Simulation summary

r2SCAN predicts that a Ga atom (bonded to 5 O; to 4 O without the defect; 2.55 Å from the defect) at interstitial H (charge -1; as a hydroxyl; nearest metals Zn at 2.4 Å, Zn at 2.5 Å, Ga at 2.6 Å, Ga at 2.8 Å and Zn at 3.0 Å) in amorphous Ga-Zn oxide (Ga:Zn = 1:1) (remark: such values missed their lab check; a learned potential made the glass; metals trap two of the electrons; includes a lasting rearrangement of the glass) has a ⁷¹Ga quadrupolar coupling constant C_Q of 25.2 MHz and an asymmetry parameter η of the electric field gradient tensor of 0.36.

rev-vdW-DF2 gives an ordered monolayer of the phosphonic acid C10H6F17O3P (R-PO(OH)2 → RPO3H* + ½ H2, R = 1H,1H,2H,2H-perfluorodecyl) on bare NiAl(110) (2.89 molecules per nm², 1 per cell) (remark: this kind of calculation missed its lab check) a coating thickness t (highest atom of the surface before coating to highest atom of the monolayer, H ignored) of 13.0 Å.

r2SCAN gives an O atom (bonded to 2 Ga and 1 Zn; 3.45 Å from the defect) at an O vacancy holding two H (charge +2; as one H on metal and a hydroxyl; the missing O was bonded to 2 Ga and 1 Zn; nearest metals Zn at 1.7 Å, Ga at 1.8 Å, Ga at 3.1 Å, Ga at 3.3 Å and Ga at 3.3 Å) in a-GaZnO (Ga:Zn = 2:1) (remark: such values missed their lab check; a learned potential made the glass; includes a lasting rearrangement of the glass) a NQCC C_Q for ¹⁷O of 5.63 MHz and an asymmetry parameter η of the electric field gradient tensor of 0.06.

harmonic transition-state theory on optB88-vdW//rev-vdW-DF2 predicts that CH₃CH₂I* → C₂H₅* + I* on Rh(111) precovered with 1.3 hfac nm⁻² (1.57 nm² cell, hfac: hexafluoroacetylacetonate) (remark: the same calculation in rev-vdW-DF2 missed its lab check on clean surfaces' barriers; further bonds break past the saddle) has a log₁₀ of the forward rate constant kf (s⁻¹) at 200 °C of 10.5, a log₁₀ of the forward rate constant kf (s⁻¹) at 300 °C of 10.9, a log₁₀ of the forward rate constant kf (s⁻¹) at 400 °C of 11.2 and a log10 kb (s⁻¹ per site, unit coverages) at 300 °C of 0.3.